Computed values

formula & system & method & remark & (+2/+1) charge transition level above the VBM of amorphous In2O3 [eV] & (+2/0) charge transition level above the VBM of amorphous In2O3 [eV] \\
\hline
O vacancy near the amorphous HfO2/amorphous In2O3 interface & 1.0 Å into the amorphous HfO2 from interface 1 & HISS & one site in one model; one charge is only metastable; a lower structure may be missing; the same calculation in HSE06 missed its lab check & 3.68 & 3.60 \\